Calculated properties

CoSi (P213), (201) surface, outer planes as cut: Co/Si/Si/Si at depths of 0.0/0.2/0.4/0.8 Å | RPBE//rev-vdW-DF2 (remark: not checked against measurements) | workfunction: 4.42 eV; vs measured: CoSi (P213): work function = 4.87 eV (polycrystal)
the Σ11 (441)/(-2-25)[1-10] asymmetric tilt grain boundary in rock-salt TiN | r2SCAN meta-GGA | radius of the largest interstitial hole, to the nearest nucleus: 2.08 angstrom
CH2CH/Mo(110) | rev-vdW-DF2 (remark: some starts fell apart, so it may be short-lived) | sum of net atomic Bader charges over the adsorbate: -1.00 e | ΔΦ_ads at an area of 1.12 nm² per adsorbate: -0.27 eV | highest harmonic vibrational frequency of the adsorbate: 2956 1/cm
hydroxylated m-ZrO2(-111) with 4.5 bridging OH/nm², reaction MoCl5 → MoCl4* + Cl* at a full inhibitor layer of aniline (bound by aniline + OH* → C6H6N* + H2O; 2.3 per nm²), less one molecule per cell,, 1.33 nm² surface unit cell | rev-vdW-DF2//r2SCAN+rVV10 (remark: not checked against measurements) | E_TS relative to the separated reactants: -1.57 eV | transition-state energy relative to the adsorbed state: 0.49 eV | TS energy on the inhibited surface relative to that on the uninhibited surface, each at its best site: 0.91 eV | energy change of reaction from isolated reactants to adsorbed products: -2.22 eV
titanium silicide (TiSi2) (Fddd, no. 70), vacancy-mediated migration of cobalt, substitutional on the Ti site, paired with V_Ti, lattice parameters a < b < c | r2SCAN meta-GGA (remark: this method missed its lab check; a structure wasn't relaxed in its final electronic state; an upper bound) | activation energy of diffusion at a fixed vacancy concentration: 3.75 eV
H at the Σ9 (111)/(-1-15)[1-10] asymmetric tilt grain boundary in fcc Cu, one solute atom per 1.00 nm² | r2SCAN meta-GGA (remark: only its sign was checked against measurements) | Δ(2γ_int) per solute atom in the Rice-Wang model, solute at its most stable site on either fracture surface (negative = embrittling): -0.64 eV | change in work of separation per unit area (solute at its most stable site on either fracture surface): -0.10 J m-2
wurtzite AlN (P63mc), interstitial N, charge -2, spin 1/2, about Cs symmetry, nucleus: Al with 5 N at 1.90 to 1.99 Å, 1.9 Å from the atom with the most spin, mean of 2 alike | HSE06 hybrid DFT (remark: this charge is never the stable one; the isotropic part lacks core polarization) | ²⁷Al Fermi contact coupling A_iso: -35.1 MHz | axial part b of the aluminum-27 hyperfine interaction (A∥ = A_iso + 2b): 2.09 MHz
organosilicate glass (SiCOH) in porous form (methyl:Si = 2:3, cell formula Si27C18O45H54), one HF molecule, most stable site in a single supercell, center 2.54 Å from the nearest unperturbed host atom, shortest guest–host distance d(H–O) = 1.69 Å | rev-vdW-DF2 on r2SCAN+rVV10 geometries (remark: not checked against measurements; the glass is a bond-switching model) | incorporation energy E_inc (free-gas reference, negative means bound): -0.48 eV
gaseous Ta(NH2)5 | PBE0-D3(BJ) | μ: 0.29 D | energy of the highest occupied molecular orbital: -6.44 eV | computed ε_LUMO − ε_HOMO: 6.00 eV | E_ZPVE: 334.8 kJ/mol | entropy at 298 K and standard pressure: 421 J/(mol K) | strongest IR band position (harmonic): 651 1/cm
amorphous oxide of In and Ga in the atomic ratio 1:1, O atom (bonded to 2 In and 2 Ga; 2.98 Å from the defect) at an O vacancy holding one H (charge +1; as H on metal; the missing O was bonded to 3 In and 1 Ga; nearest metals Ga at 1.8 Å, In at 2.3 Å, In at 2.4 Å, Ga at 3.2 Å and In at 3.3 Å) | LAK on r2SCAN geometries (remark: such values missed their lab check; a learned potential made the glass) | NQCC C_Q for ¹⁷O: -1.77 MHz
Al (Fm-3m, no. 225), A-type step on the (111) surface, 1 ML high, unreconstructed | RPBE on rescaled PBEsol geometries (remark: not checked against measurements; not converged with the slab's thickness or the k-mesh; not resolved from the numerical error) | step interaction parameter A (E_int/L = A/w² for step length L and terrace width w): 183 meV Å
the reaction 2 Co(CH2CHCH2)(CO)3(g) + SiH2Cl2(g) → Co2Si(s) + C2H4(g) + 2 C2H2(g) + 6 CO(g) + H2(g) + 2 HCl(g) | RPBE//rev-vdW-DF2 (remark: this method missed its lab check, putting depositions too far uphill) | electronic energy of reaction: 8.79 eV | thermodynamic driving force as ΔG of reaction at 200 °C, each gas at 1 bar: 1.99 eV | thermodynamic driving force as ΔG of reaction at 300 °C, each gas at 1 bar: 0.74 eV | thermodynamic driving force as ΔG of reaction at 400 °C, each gas at 1 bar: -0.51 eV
one germanium atom incorporated on the scandium sublattice of Al3Sc at 0.2 Å below the Al/Sc-terminated (111) face | rev-vdW-DF2 (remark: this method missed its lab check on pure metals) | substitutional energy of Ge at the Sc site (μ_Ge and μ_Sc from the pure solids): 1.93 eV | solute segregation energy (zero at the corresponding site 4.9 Å deep, negative where this site is more stable): -1.04 eV
hafnium oxide (HfO2) (Pca21, no. 29), F_O defect, charge 0, spin 1/2, on the O site with 3 Hf at a mean 2.10 Å, about C1 symmetry, nucleus: Hf with 7 O at 2.06 to 2.25 Å, 3.16 Å from the atom with the most spin | HSE06 hybrid DFT (remark: hardly checked against measurements for such a metal; this charge is never the stable one; the electron may be partly the host's own; the orbital term is left out, and may be large; the isotropic part lacks core polarization) | ¹⁷⁷Hf Fermi contact hyperfine interaction: -6.20 MHz | axial part (A∥ − A_iso)/2 of the ¹⁷⁷Hf hyperfine tensor: 8.10 MHz
near-interfacial V_O center in the Al2O3 (amorphous)/β-Ga2O3(-201) stack, 0.7 Å into the amorphous Al2O3 from interface 2, total charge +1, reaction: H in the O vacancy → the vacancy + H on a nearby anion | HISS (remark: one path at one site in one model; not checked against measurements) | E_a,fwd: 2.49 eV
AlMe2(OiPr) adsorbed on amorphous Al2O3 with 7.2 OH per nm², molecular adsorption, coverage 0.90 nm⁻² | ωB97M-V//r2SCAN+rVV10 (remark: not checked against measurements; one small patch, and a learned potential made the glass; counts from the monomer, though the vapour can be largely dimers; the surface is metastable, as it has a lower form; a bond of the surface opens) | ΔE_ads (negative means binding): -2.64 eV
wurtzite GaN with Zn on 25% of the cation sites and W on 8.33% of the cation sites, stress-free, one quasi-random Ga32Zn12W4N48 cell | r2SCAN meta-GGA (remark: the same calculation in HSE06 missed its lab check) | computed energy gap (counting any defect levels): 0.46 eV
anatase (TiO2), Cr_i defect | r2SCAN with HSE06 band edges (remark: a lower state may be missing; less sure for a partly filled d or f shell; the host's gap is unsure) | transition level (+4/+3) above E_v: 2.48 eV | transition level (+4/+3) below E_c: 1.15 eV | triple donor level (+3/+2) above E_v: 3.22 eV | triple donor level (+3/+2) below E_c: 0.41 eV
an isolated pair of neutral H and He atoms, lowest electronic state found, classical scattering by the repulsive part of the potential, by centre-of-mass energy | scalar-relativistic r2SCAN (remark: not checked against measurements) | elastic momentum-transfer cross section Q_m at 100 eV: 0.119 Å² | elastic momentum-transfer cross section Q_m at 300 eV: 0.0329 Å²
orthorhombic Pca2_1 Hf0.5Zr0.5O2 with La and Ce on 6.25% and 3.12% of the cation sites and compensating V_O on 1.56% of the O sites, zero external stress, random alloy modelled by one Zr15Hf14La2CeO63 SQS | r2SCAN meta-GGA | mean static k value at fixed strain: 25.7 | static relative permittivity ε_r along the long axis a at constant strain: 22.1 | κ along b (static, fixed strain): 27.1 | static dielectric tensor component ε_33 at fixed strain, with 3 along the polar axis c: 27.8
the gas-phase dissociation TaCl5(PMe3)⁺ → TaCl5⁺ + PMe3 | ωB97M-V//ωB97X-D3(BJ) (remark: not checked against measurements) | ΔE_diss(0 K): 2.85 eV
gas-phase ion-pair dissociation e⁻ + NCO → CN⁻ + O⁺ + e⁻, parent molecule: the neutral radical of the isocyanato ligand | CCSD(T)//ωB97X-D3(BJ) (remark: not checked against measurements) | E_th (thermochemical, 0 K): 15.34 eV
gas-phase ion-pair formation e⁻ + CF3C≡CH → CF3CC⁺ (rearranged) + H⁻ + e⁻, parent molecule: 3,3,3-trifluoropropyne | ωB97M-V//ωB97X-D3(BJ) (remark: not checked against measurements) | E_th (thermochemical, 0 K): 14.89 eV
Cd(CH2N5)(H2O)5⁺ (aq), distorted octahedral, singlet, ligand bound by 1 ring N; ligand, in any protonation state: 5-aminotetrazolate | ωB97M-V/SMD//B3LYP-D4 with no outer waters | Cd partial atomic charge (IAO): 1.58 e | intrinsic atomic orbital charge on the 5-aminotetrazolate ligand: -0.79 e | IAO group charge averaged over the water ligands: 0.04 e | highest IAO charge on any H atom: 0.434 e
magnesium oxide (MgO) (Fm-3m, no. 225), fully relaxed (110)[001] shear deformation | r2SCAN meta-GGA | stored elastic energy under 1.4% shear deformation: 0.9 meV atom⁻¹ | stored elastic energy under 3.5% shear deformation: 5.6 meV atom⁻¹ | stored elastic energy under 7% shear deformation: 22.5 meV atom⁻¹ | stored elastic energy under 10.5% shear deformation: 50.7 meV atom⁻¹ | stored elastic energy under 14% shear deformation: 90.2 meV atom⁻¹ | stored elastic energy under 17.5% shear deformation: 141.2 meV atom⁻¹
clean a-InGaZnO4 slab, reaction H2O → OH* + H* (dissociative adsorption), 1.16 nm² surface cell | r2SCAN+rVV10 (remark: one patch of a glass that a learned potential made) | E_HOMO − E_vac of the slab before the reaction step: -7.25 eV | E_LUMO − E_vac of the slab before reaction: -5.33 eV | transition-state shift in the cell's outward dipole with respect to the surface before the reaction step: 0.33 e Å
cation-codoped polar orthorhombic HfO2 containing In (6.25% of cation sites) and Nb (6.25% of cation sites), zero external stress, random alloy modelled by one Hf28In2Nb2O64 SQS | DFT-LDA (remark: not checked against measurements) | a: 5.184 angstrom | unit-cell parameter b: 4.974 angstrom | unit-cell dimension along the c axis: 5.000 angstrom
CH3CHCH(ads) → CH2CHCH(ads) + H(ads) on Si-terminated RhSi(011) (MnP type, axes b < a < c) | RPBE//rev-vdW-DF2 (remark: not checked against measurements) | ΔE of reaction with adsorbates at infinite separation: 0.28 eV
hexagonal La2O3 (P-3m1), Zr on La's site, net spin 1 μB at charge 0 and 0 μB at charge -1 | HSE06 + one-dimensional multiphonon theory (remark: such values missed their lab check badly, and real capture can be far faster) | direct non-radiative multiphonon capture cross-section for electrons at room temperature, defect initially in charge state 0: 1.6e-14 cm² | direct non-radiative multiphonon capture cross-section for electrons at 150 K, defect initially in charge state 0: 2.2e-14 cm² | direct non-radiative multiphonon capture cross-section for electrons at 450 K, defect initially in charge state 0: 1.3e-14 cm² | electron trapping coefficient at room temperature via direct multiphonon emission, trap charge state 0 prior to capture: 1.8e-07 cm³/s | E_a of the electron capture cross section around 300 K, defect initially in charge state 0: -0.01 eV
Cl adatom on fcc Ir(100), one per surface cell, surface unit cell of area 118 Å² | r2SCAN + Boltzmann transport (remark: this method missed its lab check) | degree of diffuse electron scattering, 1 - p (0 when purely specular): 0.412 | Δρ·d per surface, thick-film limit: 3.06 μΩ cm nm | non-specular (diffuse) scattering cross section per defect: 17.2 Å² | defect-induced increase in the resistivity-thickness product, scaled to a defect density of 1 nm⁻²: 1.28 μΩ cm nm
H3O⁺-assisted Si–Ge bond oxidation by H2O2 in aqueous solution for the SiH2(GeH3)-GeH3 cluster model of SiGe, 3 extra waters included explicitly, relative to the preassociated etchant at 1 M, single-step oxidation path | LC-ωPBE-D3(BJ)/SMD//B3LYP-D4 (remark: this method missed its lab check; ωB97M-V's barriers for Ge and SiGe are far above those from measured etch rates) | Gibbs energy of activation at 25 °C taken as the largest increase from the reactants or any preceding minimum: 149.2 kJ/mol | lg(k/s⁻¹) per bond from Eyring theory at 25 °C and c(preassociated etchant) = 1 mol/L: -13.4
rutile GeO2 (P42/mnm), As on Ge's site next to a vacancy of Ge, in its lowest form at each charge | HSE06 hybrid DFT (remark: the supercell may bias an open shell's anisotropy; not checked against measurements) | (-2/-3) charge transition level above the VBM at -1.5% hydrostatic volume change: 1.794 eV | (-2/-3) charge transition level above the VBM at +1.5% hydrostatic volume change: 1.729 eV | CTL (-2/-3) referenced to the valence band edge, -2% in-plane biaxial strain on (001): 1.827 eV | CTL (-2/-3) referenced to the valence band edge, +2% in-plane biaxial strain on (001): 1.704 eV | defect level E(-2/-3) − E_v in the most stable orientation, uniaxially stressed along [100] to -1% strain: 1.788 eV | defect level E(-2/-3) − E_v in the most stable orientation, uniaxially stressed along [100] to +1% strain: 1.769 eV